DFT results

compound  symmetry  case  method  remark  specific surface energy [J/m²]
epsilon-Ti2N  P42/mnm, tetragonal  (001) facet, 7.5 Å film  GGA-PBE  doubtful: it includes the strain energy of another functional's geometry  2.75